Calculated properties

amorphous oxide of Ga and Zn in the atomic ratio 1:5, Zn atom (neighbours O at 1.92, 1.96 and 1.99 Å; H at 1.61 Å; nearest metal Zn at 2.84 Å; 1.61 Å from the defect) at an O vacancy holding two H (charge 0; as two H on metals; the missing O was bonded to 4 Zn; nearest metals Zn at 1.6 Å, Zn at 2.1 Å, Zn at 2.1 Å, Zn at 2.7 Å and Zn at 3.5 Å)
functional: HSE06 ΔSCF on r²SCAN geometries
remark: not checked against measurements; a learned potential made the glass; includes a lasting rearrangement of the glass
Zn 2p binding energy relative to the average for zinc in the defect-free film: 0.06 eV

wurtzite gallium nitride (#186), pair made of the N vacancy and O at the N position (V_N–O_N), total spin moment of 0 μB in the +2 charge state and 1 μB in the +1 charge state, with a metastable structure in the +2 charge state
functional: HSE
remark: the pair isn't bound at some charges
ΔQ (+2/+1): 2.78 amu^½ Å
largest atomic displacement between the +2 and +1 charge states: 0.18 angstrom

6-atom Pd cluster on the β-Si3N4(10-10) surface terminated by 4.5 NH2 and 4.5 NH per nm², minimum-energy configuration found, non-reacted with the surface
functional: GGA-PBEsol
remark: the same calculation in r2SCAN+rVV10 missed its lab check; an atom lies within the surface
energy per atom relative to the bulk metal: 1.59 eV
average binding energy per atom of the supported cluster, free-atom reference (positive = bound): 2.85 eV
E_frag (4 + 2 atoms, fragments adsorbed): 1.98 eV
E_frag (3 + 3 atoms, fragments adsorbed): 2.48 eV

α-Al2O3(0001) hydroxylated to 15.3 bridging OH/nm², reaction O-H* + Al(iPr)3 → O-Al(iPr)2* + C3H8 (first ligand exchange), 1.37 nm² supercell
functional: r²SCAN+rVV10
net change over the step in the simulation cell's out-of-plane dipole (positive outwards, initial surface to final surface, any gas-phase product removed): -0.54 e Å

fluorinated bixbyite Y2O3(111), with 3.1 bridging F per nm², Cl atom (bonded to 2 Y of the surface) of reacted SiMe3Cl (split into C3H9Si (on O) and Cl (on Y)), coverage 0.52 per nm²
functional: PBEsol ΔSCF on r²SCAN+rVV10 geometries
remark: its lab check passed, but had no case like this; other products may be lower
Cl 2p3/2 BE (vs. E_vac of the adsorbate-free surface, one-point calibration to experiment): 203.00 eV

bare Si(100), with buckled dimers (p(2×2)), surface Si atom (bonded to 3 Si, and to N of the adsorbate; 0.3 Å below the adsorbate-free surface's top heavy atom; one of 2 alike) beside intact adsorbed Ta(NtBu)(NEt2)3, coverage 0.42 per nm²
functional: r²SCAN+rVV10
remark: at best metastable, as a reacted form is lower
Si-Si bond length (min): 2.36 angstrom
maximum bond distance r_max(Si–Si): 2.39 angstrom
Si–N(ads) bond length: 1.88 angstrom

alpha-SnO (P4/nmm), In on Sn's site next to Y on Sn's site, charge 0, atom: In with 4 O at 2.33 to 2.36 Å, part of the defect
functional: r²SCAN
In Bader charge q (ground state): 0.77 e

α-quartz germania, Se at the O position (Se_O)
functional: HSE
zero-phonon line energy E_ZPL for capture of an electron by the defect with charge +1: 3.50 eV
relaxation energy E_rel (electron capture, initial charge +1): 0.92 eV
mean phonon energy ħω for electron capture at q = +1: 61 meV
lower bound on the Huang–Rhys factor S for electron capture in charge state +1: 15.0
classical barrier height Eb for radiationless electron capture at defect charge +1: 1.81 eV
vertical emission energy for radiative electron capture by the +1 state: 2.58 eV

amorphous oxide of In and Zn in the atomic ratio 1:1, O atom (bonded to 2 In and 2 Zn; 3.44 Å from the defect) at interstitial H (charge +1; as a hydroxyl; nearest metals Zn at 2.5 Å, Zn at 2.5 Å, Zn at 2.5 Å, In at 2.7 Å and In at 2.8 Å)
functional: r²SCAN
remark: not checked against measurements; a learned potential made the glass; includes a lasting rearrangement of the glass; without the cell's charged background, about 0.2 eV higher per unit of positive charge; with the core hole its sign may differ
O 1s binding energy shift without final-state effects, relative to the O average in the defect-free film: 0.34 eV
initial-state O 1s core-level binding energy shift relative to the same atom in the defect-free structure: 0.27 eV

first transition state of Ti-O bond breaking in the wet etching of TiO2 by aqueous HF2⁻ (cluster model Ti(OH)3-OTi(OH)3), no further explicit waters, etchant at 1 mol/L, a path on which the metal first binds the new group; at this point: Ti-F forms and H transfer
functional: ωB97M-V/SMD//B3LYP-D4
Wiberg index of the scissile Ti–O bond to the leaving group: 0.91
central Ti atomic charge (IAO): 1.50 e
IAO partial charge of the leaving oxygen atom: -0.77 e
Wiberg bond index of the forming Ti–F bond: 0.09

zirconium silicate (ZrSiO4) (#141), pair made of the O vacancy and the O vacancy (V_O–V_O), charge -1, spin 1/2, about C2 symmetry, nucleus: O with 1 Si at 1.64 Å and 2 Zr at 2.12 to 2.23 Å, 2.23 Å from the atom with the most spin, mean of 2 alike
functional: HSE
remark: this charge is never the stable one
¹⁷O principal hyperfine coupling constant (smallest in magnitude): 1.70 MHz
oxygen-17 hyperfine interaction tensor eigenvalue with the middle absolute value: 1.94 MHz
oxygen-17 hyperfine interaction tensor eigenvalue farthest from zero: -3.08 MHz
core correction A1c to the ¹⁷O Fermi-contact hyperfine coupling: 0.62 MHz

amorphous 1:3:2 indium-gallium-zinc oxide, O atom (bonded to 1 In and 2 Ga; to 1 In, 2 Ga and 1 Zn without the defect; 3.78 Å from the defect) at an O vacancy with one H 3.9 Å away (charge -1; as H on metal; the missing O was bonded to 2 Ga and 1 Zn; the metals nearest to the vacant site are Zn at 1.2 Å, Ga at 1.8 Å, Ga at 2.2 Å, Zn at 3.1 Å and Zn at 3.6 Å)
functional: r²SCAN
remark: such values missed their lab check; a learned potential made the glass; metals trap two of the electrons, and in HSE06 such forms are almost never as stable as charge +1; includes a lasting rearrangement of the glass
C_Q (e²qQ/h) of ¹⁷O: 3.94 MHz
electric field gradient asymmetry parameter: 0.86